{"formula": "orthorhombic Cs2MnSe2", "sg": "Ibam", "xc": "r2SCAN + SOC", "magneto-crystalline anisotropy energy density K_MCA [MJ/m³]": 0.0095, "magnetocrystalline anisotropy (MCA) [meV per magnetic atom]": 0.011}